Q: What does HSE06 give for C14H20Se4 (space group P21/c)?
A: The calculated band gap is 4.11 eV.

Task: estimate the HSE06 result for Y₂CoPdO₆ (space group P2₁/c, monoclinic).
Answer: calculated band gap 2.37 eV